Computed values

## Al7BN8 (Cm), Bi incorporated on the B sublattice (Bi_{B}), an ordered alloy
DD-RSH-CAM results
remark: this charge state isn't settled
shortest Bi–N separation, defect charge -2: 2.29 Å
displacement of Bi from the lattice site in charge state -2: 0.31 Å
shortest Bi–N separation, defect charge -4: 2.25 Å
displacement of Bi from the lattice site in charge state -4: 0.07 Å